C₃H₄ON₂S (#2); r²SCAN+rVV10 shifted to the HSE06 gap; refractive index at 589 nm (at 37° from a): 1.62; refractive index at 589 nm (at 47° from b): 1.87; refractive index at 589 nm (at 43° from b): 2.23